Computed values

[ωB97X-D3(BJ)] gas-phase reaction Ti(CH3)(NH2)Cl2 + NH3 → Ti(CH3)(NH2)2Cl + HCl: Ti-Cl distance (reacting bond in the first reactant) = 2.20 Å, Ti-Cl Mayer bond order (reacting bond in the first reactant) = 1.08, Hirshfeld charge on the Ti in the first reactant = 0.49 e, H-N distance (reacting bond in the second reactant) = 1.01 Å, H-N Mayer bond order (reacting bond in the second reactant) = 1.00